YInGaN3 (space group P21), (100) surface, 10.6 Å film by HSE06 -> calculated band gap 2.37 eV
ordered Sc0.5In0.5N (space group #26), (010) surface, 18.3 Å thick layer by TASK -> calculated smallest direct gap 2.612 eV